Computed values

Calculations on BaGeTeO6 in P312 with r²SCAN yield a hydrostatic piezoelectric coefficient d_h of 0.0 pC/N, a max. piezoelectric shear coefficient d_shear of 3.0 pC/N and a maximum thickness-shear electromechanical coupling coefficient k² of 0.2 %.